Ca2Ag2MnNi7 in Pm was studied in r2SCAN meta-GGA, where its density of states within about 0.4 eV of the Fermi level equals 0.913 states/eV per atom, its spin polarisation near the Fermi level equals -50.34 % and its largest spin moment on one atom equals 3.846 μB.
Within r2SCAN meta-GGA, Ta₂MnAu₉ in P4/mmm, tetragonal is found to have a density of states within about 0.4 eV of the Fermi level of 0.802 states/eV per atom, a spin polarisation near the Fermi level of -5.23 % and a largest spin moment on one atom of 4.577 μB.
Within rVV10, InB₂P₃ in P6₃/m, hexagonal is found to have a density of states within about 0.4 eV of the Fermi level of 0.157 states/eV per atom, a shear modulus (Hill average) of 26.82 GPa, a Young's modulus (Hill average) of 69.69 GPa, an elastic constant C11 of 279.9 GPa, an elastic constant C12 of 108.6 GPa and an elastic constant C13 of 3.79 GPa.
Mg₄Sc₆HfZr in I4/mmm, tetragonal was studied in HSE06 hybrid DFT, where its density of states within about 0.4 eV of the Fermi level equals 0.721 states/eV per atom.
Sc₄SiPS₂ in Cccm, orthorhombic was studied in optB88-vdW, where its density of states within about 0.4 eV of the Fermi level equals 0.267 states/eV per atom.
WTiSn₂Se₈ in C2/m, monoclinic (+0.5% (001) biaxial strain) was studied in HLE17 (remark: doubtful: the average over energy may be far from the value at the Fermi level itself, and can even change the other way), where its density of states within about 0.4 eV of the Fermi level equals 0.511 states/eV per atom.
Within rVV10, Ge3Bi2Te6 in R3m (+1.5% uniaxial strain along [11-20], other dimensions held) is found to have a density of states within about 0.4 eV of the Fermi level of 0.234 states/eV per atom, an energy relative to the unstrained cell of 1.395 meV/atom and a uniaxial stress, positive in tension of 0.916 GPa.
PtCo₂Ni₂Si₁₀ in R3m, rhombohedral was studied in DFT-LDA, where its density of states within about 0.4 eV of the Fermi level equals 0.192 states/eV per atom.
Fe₁₃Ga₃ in Amm2, orthorhombic (pressurized to 10 GPa) was studied in SCAN, where its density of states within about 0.4 eV of the Fermi level equals 0.530 states/eV per atom, its spin polarisation near the Fermi level equals -30.41 % and its largest spin moment on one atom equals 2.619 μB.
Within r2SCAN meta-GGA, MnFePtCo in Imm2, orthorhombic (uniaxial [100] strain of -2.4%) is found to have a density of states within about 0.4 eV of the Fermi level of 0.927 states/eV per atom and a largest spin moment on one atom of 3.368 μB.
Within rMS-RPBEl, MnFe₄Pt₃Pd₄ in Pmmm, orthorhombic (cell parameters taken from MnFe₄Pt₃Ni₄) is found to have a density of states within about 0.4 eV of the Fermi level of 0.714 states/eV per atom, a spin polarisation near the Fermi level of -39.00 % and a largest spin moment on one atom of 3.684 μB.
Within WC, CrAg₂ in I4/mmm, tetragonal is found to have a density of states within about 0.4 eV of the Fermi level of 0.507 states/eV per atom and a largest spin moment on one atom of 3.457 μB.